DFT results

At the RPBE on rescaled r2SCAN geometries level, an isolated [100] wire in vacuum, 1.21 nm in diameter, of NbP (I41md) (modeled as a periodic Nb12P12 cell of 24 atoms) (remark: functionals differ widely on its moments; another spin state competes) shows a lowest site magnetic moment (largest moment taken as positive) of -0.33 μB and a net magnetic moment per 24-atom cell (sum of atomic moments) of 0.85 μB.